Relaxed structures from a DFT study of Li on Zn's site at the S core of the 30° Shockley partial in ZnS (F-43m)

They can include metastable forms and reference structures, such as a clean host or a free molecule. Learned potentials proposed many of the starting structures, and made any amorphous part.

The defect in the dipole's cell (LiS288Zn287, charge +2, net moment 1 μB), relaxed in r2SCAN:
576
Lattice="20.4859 -18.6917 0.9476 19.2474 18.6917 -1.1336 0 0 15.2456" pbc="T T T"
Zn 12.668 9.683 -0.462
Zn 25.895 9.758 -0.523
S 12.69 12.036 -0.461
S 25.89 12.069 -0.486
S 21.546 5.83 -0.362
Zn 17.115 6.587 -0.362
Zn 23.728 6.634 -0.421
S 17.095 8.922 -0.398
S 23.706 8.954 -0.44
Zn 19.298 9.707 -0.393
S 19.308 12.041 -0.375
Zn 14.91 12.798 -0.389
Zn 21.509 12.836 -0.402
Zn 21.611 3.506 -0.275
S 21.545 15.17 -0.339
Zn 17.179 15.934 -0.303
S 24.023 -0.401 -0.071
Zn 13.155 0.392 -0.081
Zn 19.619 0.386 -0.066
Zn 26.153 0.442 -0.104
S 17.446 -0.404 -0.023
S 22.011 -3.502 0.101
Zn 17.582 -2.738 0.126
Zn 24.203 -2.738 0.118
S 15.409 -3.521 0.234
S 28.752 -3.442 0.221
Zn 15.441 -5.849 0.283
Zn 28.737 -5.825 0.307
Li 11.044 -2.834 0.344
S 13.263 -6.649 0.428
Zn 30.992 -2.775 0.541
Zn 8.841 -5.816 0.56
S 8.829 -3.528 0.629
S 35.443 -3.548 0.626
Zn 8.956 0.417 0.614
Zn 4.5 -2.728 0.747
S 31.182 -0.399 0.811
S 37.783 -0.415 0.754
Zn 35.612 0.382 0.802
S 4.6 -0.386 0.87
Zn 2.424 0.408 0.922
S 35.749 2.71 0.986
S 9.334 2.675 1.12
Zn 4.816 3.527 1.082
Zn 31.468 3.601 1.116
S 31.444 5.896 1.187
Zn 7.102 6.622 1.225
Zn 29.255 0.628 1.319
S 29.253 2.872 1.35
Zn 11.591 3.397 1.429
S 11.557 5.758 1.401
Zn 27.018 6.689 1.358
S 27.009 8.993 1.371
Zn 24.804 12.861 1.426
S 24.848 5.858 1.481
Zn 13.768 6.553 1.493
Zn 20.426 6.603 1.542
S 13.772 8.902 1.452
S 20.405 8.934 1.512
Zn 15.982 9.683 1.505
Zn 22.6 9.733 1.47
S 16.004 12.026 1.518
S 22.606 12.061 1.495
Zn 18.212 12.812 1.534
S 16.099 2.694 1.607
S 22.731 2.717 1.639
Zn 18.298 3.479 1.637
Zn 24.884 3.544 1.558
S 18.231 5.812 1.551
S 18.259 15.151 1.597
Zn 20.466 15.953 1.577
S 20.738 -0.404 1.844
S 27.323 -0.383 1.831
Zn 16.263 0.365 1.843
Zn 22.902 0.396 1.821
S 14.057 -0.419 1.912
S 23.086 -15.949 2.018
S 18.701 -3.513 2.032
S 25.358 -3.486 2.042
Zn 20.884 -2.736 1.999
Zn 18.709 -15.176 2.058
S 18.763 -12.846 2.132
S 25.371 -12.828 2.105
Zn 20.967 -12.054 2.098
S 20.986 -9.719 2.125
Zn 23.189 -8.943 2.122
S 23.186 -6.6 2.095
Zn 18.751 -5.844 2.108
Zn 25.389 -5.838 2.127
Zn 14.221 -2.777 2.116
Zn 27.567 -2.75 2.089
Zn 14.41 -12.049 2.221
S 27.619 -9.722 2.179
Zn 16.587 -8.947 2.183
S 16.562 -6.625 2.179
S 29.85 -6.608 2.229
S 14.394 -9.74 2.271
Zn 29.835 -8.973 2.277
Zn 12.136 -5.808 2.325
S 12.07 -3.514 2.338
Zn 9.967 -8.928 2.397
S 9.945 -6.622 2.445
Zn 32.076 -5.881 2.388
S 32.114 -3.521 2.449
Zn 7.798 -2.754 2.526
Zn 34.355 -2.772 2.535
S 5.578 -3.502 2.641
S 7.99 -0.393 2.604
S 34.491 -0.425 2.698
Zn 5.785 0.398 2.74
Zn 32.36 0.428 2.739
Zn 38.882 0.39 2.671
S 1.325 -0.399 2.811
Zn 34.699 3.522 2.903
S 5.949 2.734 2.969
S 32.484 2.737 3.006
Zn 8.184 3.478 3.025
S 8.219 5.824 3.123
Zn 30.345 6.677 3.106
S 10.454 8.92 3.247
Zn 28.115 3.639 3.268
S 28.137 5.926 3.252
Zn 10.443 6.561 3.289
Zn 12.668 9.684 3.35
Zn 25.894 9.756 3.284
S 25.887 12.071 3.325
S 12.737 2.647 3.396
S 14.898 5.791 3.41
S 21.546 5.829 3.449
Zn 17.104 6.577 3.449
Zn 23.727 6.634 3.389
S 17.093 8.914 3.413
S 23.706 8.954 3.37
Zn 19.296 9.705 3.418
S 12.69 12.036 3.351
S 19.31 12.04 3.436
Zn 14.91 12.799 3.424
Zn 21.511 12.837 3.406
S 26.003 2.746 3.47
Zn 14.949 3.452 3.491
Zn 21.609 3.504 3.535
S 21.549 15.172 3.472
Zn 17.179 15.934 3.511
S 19.431 2.709 3.554
S 17.427 -0.408 3.739
S 24.021 -0.401 3.744
Zn 19.603 0.382 3.722
Zn 26.152 0.442 3.71
Zn 21.992 -15.167 3.928
S 22.01 -3.503 3.917
Zn 17.568 -2.739 3.923
Zn 24.203 -2.739 3.931
Zn 13 0.352 3.859
S 19.784 -15.968 3.956
S 22.062 -12.832 3.999
Zn 17.681 -12.057 4.047
Zn 24.27 -12.049 4.009
S 24.303 -9.708 4.03
Zn 19.882 -8.947 4.034
S 19.865 -6.613 4.016
S 26.525 -6.587 4.042
Zn 22.061 -5.842 3.997
S 15.394 -3.522 4.01
S 28.753 -3.443 4.031
S 15.478 -12.849 4.119
S 17.683 -9.729 4.084
Zn 26.513 -8.942 4.078
Zn 15.44 -5.848 4.082
Zn 28.738 -5.826 4.118
Zn 13.285 -8.962 4.178
S 13.261 -6.654 4.195
S 11.074 -9.71 4.288
Zn 11.046 -2.859 4.288
Zn 8.843 -5.862 4.362
S 8.826 -3.546 4.446
S 35.443 -3.547 4.439
Zn 30.992 -2.775 4.352
Zn 4.501 -2.716 4.551
S 11.023 -0.569 4.624
S 4.631 -0.376 4.629
S 31.182 -0.399 4.621
S 37.784 -0.416 4.571
Zn 8.953 0.404 4.606
Zn 35.613 0.379 4.616
Zn 2.447 0.408 4.705
S 35.751 2.708 4.797
Zn 4.829 3.522 4.874
Zn 31.469 3.605 4.928
S 9.293 2.709 4.953
S 31.444 5.901 4.999
Zn 7.11 6.613 5.026
Zn 29.257 0.631 5.129
S 29.254 2.875 5.161
Zn 11.554 3.397 5.246
S 11.554 5.761 5.215
Zn 27.014 6.684 5.169
S 27.003 8.989 5.182
Zn 24.798 12.854 5.239
S 24.845 5.856 5.293
Zn 13.765 6.552 5.302
S 13.773 8.902 5.263
S 20.406 8.936 5.323
Zn 15.983 9.682 5.315
Zn 22.6 9.731 5.281
S 16.007 12.026 5.329
S 22.603 12.059 5.306
Zn 18.216 12.814 5.345
S 16.114 2.701 5.417
Zn 18.306 3.49 5.445
Zn 24.88 3.541 5.37
S 18.234 5.819 5.361
Zn 20.429 6.606 5.353
S 18.266 15.154 5.409
Zn 20.474 15.959 5.387
S 22.726 2.716 5.451
S 20.713 -0.401 5.65
S 27.326 -0.383 5.642
Zn 22.884 0.393 5.629
S 14.229 -0.432 5.733
Zn 16.372 0.38 5.654
S 23.095 -15.95 5.822
S 18.684 -3.507 5.839
Zn 20.872 -2.732 5.807
Zn 18.71 -15.178 5.871
S 18.765 -12.849 5.943
S 25.376 -12.831 5.908
Zn 20.969 -12.056 5.91
S 20.99 -9.722 5.936
Zn 23.192 -8.944 5.934
S 23.19 -6.602 5.906
Zn 18.745 -5.84 5.917
Zn 25.391 -5.838 5.938
S 25.361 -3.486 5.853
Zn 14.294 -2.764 5.922
Zn 27.569 -2.749 5.9
Zn 14.407 -12.034 6.034
S 27.62 -9.728 5.988
Zn 16.582 -8.941 5.993
S 16.552 -6.615 5.989
S 29.85 -6.61 6.041
S 14.384 -9.721 6.085
Zn 29.835 -8.975 6.087
Zn 12.17 -5.943 6.125
Zn 9.962 -8.949 6.207
Zn 32.075 -5.882 6.199
S 12.162 -3.648 6.158
S 9.947 -6.639 6.257
S 32.113 -3.522 6.26
Zn 34.353 -2.773 6.347
S 5.569 -3.51 6.445
Zn 7.766 -2.723 6.354
S 7.809 -0.384 6.472
S 34.487 -0.425 6.509
Zn 32.357 0.428 6.55
Zn 38.902 0.388 6.48
S 1.354 -0.392 6.615
Zn 5.665 0.426 6.568
Zn 34.698 3.52 6.711
S 32.483 2.737 6.816
S 5.921 2.752 6.789
Zn 8.161 3.495 6.845
S 8.212 5.835 6.943
Zn 30.347 6.68 6.92
Zn 28.116 3.641 7.079
S 28.139 5.929 7.064
Zn 10.441 6.562 7.101
S 10.454 8.92 7.06
Zn 25.895 9.756 7.098
S 25.888 12.074 7.136
S 12.761 2.669 7.197
S 14.904 5.803 7.22
Zn 23.727 6.634 7.202
S 17.095 8.919 7.225
S 23.707 8.956 7.183
Zn 12.668 9.682 7.161
Zn 19.298 9.707 7.23
S 12.691 12.035 7.162
S 19.312 12.042 7.248
Zn 14.91 12.798 7.234
Zn 21.512 12.838 7.219
S 26.004 2.748 7.28
Zn 14.964 3.468 7.294
Zn 21.607 3.505 7.348
S 21.545 5.83 7.262
Zn 17.11 6.583 7.26
S 21.554 15.173 7.284
Zn 17.177 15.935 7.319
S 19.428 2.709 7.368
S 24.023 -0.401 7.547
Zn 26.152 0.443 7.517
S 11.009 -0.56 7.622
S 17.431 -0.404 7.596
Zn 13.091 0.373 7.591
Zn 19.608 0.384 7.552
Zn 22 -15.17 7.735
S 22.012 -3.503 7.718
Zn 17.574 -2.735 7.743
Zn 24.204 -2.738 7.739
S 19.791 -15.969 7.767
S 22.065 -12.835 7.81
Zn 24.275 -12.055 7.817
S 24.304 -9.712 7.841
Zn 19.884 -8.948 7.842
S 19.868 -6.615 7.819
Zn 22.063 -5.842 7.804
S 15.391 -3.516 7.847
S 28.752 -3.443 7.843
S 15.479 -12.852 7.923
Zn 17.682 -12.059 7.855
S 17.685 -9.732 7.887
Zn 26.513 -8.943 7.886
S 26.525 -6.588 7.854
Zn 15.445 -5.846 7.902
Zn 28.737 -5.826 7.929
Zn 13.285 -8.954 8.009
Zn 11.03 -2.823 8.013
S 11.076 -9.705 8.104
S 13.259 -6.638 8.052
Zn 8.844 -5.866 8.172
S 8.833 -3.545 8.238
S 35.442 -3.548 8.249
Zn 30.992 -2.775 8.164
Zn 9.033 0.404 8.334
Zn 4.508 -2.719 8.365
S 31.182 -0.399 8.433
S 37.783 -0.415 8.373
Zn 35.613 0.382 8.423
S 4.622 -0.38 8.485
Zn 2.44 0.408 8.539
S 35.751 2.71 8.608
Zn 4.819 3.526 8.697
Zn 31.468 3.602 8.739
S 9.306 2.701 8.759
S 31.444 5.897 8.81
Zn 7.103 6.624 8.84
Zn 29.255 0.629 8.941
S 29.253 2.873 8.972
Zn 11.558 3.394 9.038
S 11.556 5.756 9.028
Zn 27.019 6.692 8.981
S 27.011 8.999 8.994
S 24.85 5.86 9.103
Zn 13.766 6.551 9.113
S 13.772 8.9 9.075
S 20.406 8.935 9.134
Zn 15.982 9.681 9.127
Zn 22.6 9.734 9.094
S 16.004 12.024 9.14
S 22.609 12.063 9.118
Zn 24.806 12.86 9.056
S 16.095 2.693 9.232
Zn 24.886 3.546 9.18
S 18.229 5.812 9.174
Zn 20.425 6.604 9.165
Zn 18.212 12.812 9.156
S 18.258 15.151 9.218
Zn 20.463 15.954 9.194
S 22.733 2.719 9.26
Zn 18.295 3.48 9.26
Zn 22.906 0.397 9.439
S 20.743 -0.404 9.457
S 27.323 -0.383 9.452
Zn 16.286 0.369 9.48
S 23.089 -15.949 9.64
S 18.707 -3.516 9.641
Zn 20.889 -2.735 9.615
S 14.084 -0.412 9.592
Zn 18.71 -15.177 9.679
S 25.373 -12.828 9.727
Zn 20.969 -12.055 9.719
S 20.988 -9.72 9.747
Zn 23.191 -8.943 9.744
S 23.187 -6.601 9.717
Zn 18.758 -5.847 9.726
Zn 25.39 -5.839 9.749
S 25.358 -3.485 9.664
Zn 14.274 -2.746 9.747
Zn 27.567 -2.749 9.711
S 18.764 -12.846 9.754
Zn 14.411 -12.052 9.841
S 27.619 -9.72 9.801
Zn 16.592 -8.953 9.801
S 16.569 -6.63 9.791
S 14.397 -9.743 9.888
Zn 29.835 -8.972 9.898
S 29.85 -6.607 9.852
Zn 9.971 -8.931 10.023
Zn 32.075 -5.881 10.01
Zn 12.141 -5.832 9.954
S 12.077 -3.485 9.977
S 9.948 -6.615 10.073
S 32.114 -3.521 10.072
Zn 34.355 -2.772 10.158
Zn 7.804 -2.74 10.175
S 5.593 -3.499 10.257
S 7.981 -0.39 10.277
S 34.491 -0.424 10.319
Zn 38.88 0.391 10.29
S 1.324 -0.397 10.423
Zn 5.766 0.406 10.374
Zn 32.359 0.428 10.361
Zn 34.699 3.522 10.525
S 5.94 2.739 10.597
S 32.484 2.737 10.627
Zn 8.168 3.503 10.648
Zn 30.345 6.679 10.73
S 8.213 5.84 10.751
Zn 28.116 3.641 10.891
S 28.138 5.928 10.875
Zn 10.441 6.567 10.91
S 10.454 8.924 10.87
Zn 25.897 9.757 10.911
S 12.716 2.627 11.029
S 14.891 5.783 11.034
Zn 23.73 6.636 11.012
S 17.09 8.911 11.036
S 23.708 8.956 10.993
Zn 12.668 9.685 10.971
Zn 19.293 9.702 11.041
S 12.69 12.037 10.973
S 25.889 12.074 10.952
Zn 14.909 12.799 11.045
Zn 21.508 12.836 11.03
S 26.004 2.747 11.092
Zn 14.943 3.446 11.113
S 21.548 5.832 11.071
Zn 17.1 6.573 11.071
S 19.307 12.038 11.057
S 21.544 15.17 11.089
Zn 17.178 15.934 11.132
S 19.437 2.711 11.174
Zn 21.615 3.508 11.157
Zn 19.632 0.387 11.343
Zn 26.153 0.443 11.332
S 17.463 -0.411 11.361
S 24.023 -0.4 11.365
Zn 21.992 -15.166 11.548
S 22.011 -3.502 11.537
Zn 17.597 -2.742 11.539
S 19.784 -15.967 11.579
S 22.062 -12.831 11.621
Zn 24.27 -12.048 11.63
S 19.866 -6.613 11.637
Zn 22.062 -5.841 11.618
S 15.427 -3.539 11.612
Zn 24.204 -2.738 11.553
Zn 13.101 0.386 11.565
S 15.478 -12.85 11.74
Zn 17.682 -12.057 11.669
S 17.684 -9.73 11.706
S 24.302 -9.707 11.653
Zn 19.883 -8.947 11.656
Zn 26.512 -8.941 11.7
S 26.525 -6.586 11.666
Zn 15.454 -5.866 11.698
Zn 28.737 -5.825 11.74
S 28.752 -3.442 11.654
Zn 13.288 -8.971 11.795
S 13.272 -6.662 11.806
S 11.075 -9.708 11.914
Zn 8.848 -5.87 12.006
Zn 11.043 -2.913 12.003
Zn 30.992 -2.775 11.975
S 8.825 -3.545 12.08
S 35.443 -3.547 12.061
Zn 4.494 -2.717 12.168
S 4.605 -0.376 12.25
S 31.183 -0.399 12.244
S 37.783 -0.416 12.191
Zn 35.612 0.38 12.238
Zn 2.425 0.41 12.326
Zn 8.857 0.442 12.263
S 35.75 2.708 12.42
Zn 4.819 3.527 12.5
Zn 31.47 3.605 12.55
S 10.976 -0.538 12.627
S 9.281 2.72 12.579
S 31.444 5.9 12.621
Zn 7.104 6.62 12.654
Zn 29.257 0.63 12.752
S 29.254 2.875 12.784
S 11.55 5.764 12.837
Zn 27.016 6.686 12.793
S 27.007 8.991 12.806
Zn 11.553 3.408 12.88
S 24.847 5.857 12.915
Zn 13.765 6.554 12.926
S 13.771 8.902 12.885
S 20.404 8.935 12.945
Zn 15.982 9.682 12.938
Zn 22.599 9.728 12.905
S 22.596 12.054 12.929
Zn 24.792 12.846 12.872
S 16.122 2.705 13.036
Zn 24.883 3.543 12.993
S 18.235 5.822 12.983
Zn 20.431 6.607 12.975
S 16.005 12.025 12.951
Zn 18.214 12.813 12.967
S 18.263 15.153 13.03
Zn 20.471 15.958 13.008
S 22.73 2.717 13.073
Zn 18.316 3.495 13.066
S 14.302 -0.461 13.349
S 20.725 -0.399 13.277
S 27.326 -0.382 13.265
Zn 16.431 0.393 13.272
Zn 22.893 0.395 13.254
S 23.088 -15.948 13.447
Zn 20.879 -2.732 13.431
Zn 18.709 -15.177 13.493
S 25.372 -12.828 13.533
Zn 20.968 -12.055 13.532
S 23.188 -6.601 13.529
Zn 18.747 -5.841 13.541
S 18.692 -3.507 13.464
S 25.36 -3.485 13.476
Zn 14.331 -2.817 13.532
Zn 27.568 -2.749 13.523
S 18.764 -12.847 13.567
S 20.988 -9.72 13.56
S 27.619 -9.723 13.613
Zn 16.583 -8.943 13.616
Zn 23.191 -8.943 13.557
S 16.555 -6.618 13.612
Zn 25.39 -5.838 13.561
Zn 14.408 -12.036 13.655
S 14.385 -9.724 13.704
Zn 29.834 -8.973 13.71
S 29.849 -6.608 13.663
Zn 12.185 -5.935 13.746
Zn 9.964 -8.938 13.837
Zn 32.075 -5.881 13.822
S 12.232 -3.664 13.758
S 9.957 -6.632 13.89
S 32.113 -3.521 13.883
Zn 7.746 -2.774 14.028
Zn 34.354 -2.772 13.97
S 5.541 -3.52 14.061
S 7.731 -0.412 14.084
S 34.489 -0.425 14.132
Zn 38.894 0.388 14.103
S 1.345 -0.393 14.239
Zn 5.602 0.439 14.199
Zn 32.358 0.428 14.172
Zn 34.698 3.522 14.335
S 32.483 2.736 14.439
S 5.915 2.755 14.415
Zn 8.157 3.502 14.479
Zn 30.346 6.679 14.543
S 8.21 5.836 14.57
S 11.043 -0.515 14.741
Zn 28.116 3.64 14.703
S 28.138 5.927 14.687
Zn 10.44 6.565 14.727
S 10.453 8.922 14.682
S 12.781 2.682 14.815
S 14.908 5.811 14.843
S 26.004 2.747 14.903
Zn 14.985 3.481 14.92
S 19.432 2.711 14.99
S 19.787 -15.968 15.391
Zn 21.995 -15.168 15.361
S 22.063 -12.833 15.433
Zn 24.272 -12.053 15.443
S 19.865 -6.613 15.446
Zn 22.061 -5.841 15.429
S 15.478 -12.85 15.548
Zn 17.68 -12.056 15.48
S 17.683 -9.729 15.514
S 24.303 -9.71 15.465
Zn 19.881 -8.946 15.467
Zn 26.512 -8.942 15.512
S 26.525 -6.587 15.477
Zn 13.286 -8.955 15.632
S 11.076 -9.709 15.727
